Ga substituting for Hf near the a-HfO2/a-InGaZn4O7 interface (site in the amorphous HfO2 film, 1.2 Å off interface 2, CN = 6 (O)) was studied in r2SCAN (remark: one site in one model; a metastable level in HSE06; not converged with the cell's size; the same calculation in HSE06 missed its lab check), where its 0/-1 trap level above the valence band edge of amorphous InGaZn4O7 equals 0.28 eV.